[rVV10] NpSe3 [P21/m], sheet, 2 layers: average distance from each atom to its closest neighbor = 2.658 Å, thickness between the outermost atoms = 15.77 Å, average interlayer spacing = 9.406 Å
[DFT-HSE06] monoclinic Zr₃Cr₂N₅ [C2/m], neutral vacancy on the Zr sublattice (VZr) (site 2 of 2), 30-atom supercell, referenced to the pure elements (remark: doubtful: it includes the strain energy of another functional's geometry): E_form = 2.01 eV